DFT results

Within rVV10, Co1 S5 Ta1 in Cmcm, no. 63 is found to have a frequency of the lowest Γ-point optical mode (negative values denote imaginary frequencies) of 32.11 cm^-1.
antiperovskite Y3TlC in Pm-3m was studied in r2SCAN meta-GGA, where its volume equals 23.7 Å^3/atom.
Within DFT (PBEsol), MgCuAgI4 in C2 is found to have a volume of 33.6 Å^3/atom.
Co1 Cr1 Ni2 in C222, no. 21 (on the lattice of CrRhNi2) was studied in DFT (PBEsol), where its magnetic moment equals 0.12 μB per atom.
CrAu5 in C2/m was studied in PET-OMat-S (machine-learned potential), where its ΔE$_f$ equals 0.02 eV atom⁻¹.
Within r2SCAN+D3(BJ), Mo2SSe3 in P3m1 (+1.5% biaxial strain in the (0001) plane) is found to have an ε$_⊥$ (normal to the (0001) plane) of -0.609 %.
Within r2SCAN+SOC, AgAuGa2Te8 in P-1 (remark: doubtful: it includes the strain energy of another functional's geometry) is found to have a ΔE$_f$ of -0.08 eV atom⁻¹.
Within vdW-DF3-opt1, Cs3 P1 S2 Se1 in Cm, no. 8 (Cm order with 33% unlike pairs) (remark: doubtful: it includes the strain energy of another functional's geometry) is found to have a ΔE$_f$ of -1.06 eV atom⁻¹.
Within HSE06 hybrid DFT, Gd2 In1 Pd6 in P$\bar{3}$m1, no. 164 (+1.5% uniaxial strain along [0001], other dimensions held) (remark: doubtful) is found to have a DOS near E$_F$ (about ±0.2 eV) of 0.276 states/eV per atom.
Al1 Co5 Ir1 Mo1 in Amm2, no. 38 was studied in MACE-MPA-0 (machine-learned potential), where its K$_0$ equals 203 GPa.
Within vdW-DF2, Hg1 Pb3 Se6 Sn2 in C2/m, no. 12 is found to have a ΔE$_f$ of -0.45 eV atom⁻¹.
Within r2SCAN meta-GGA, In1 Rh2 U2 in P4/mbm, no. 127 (remark: doubtful) is found to have a volume of 21.1 Å^3/atom.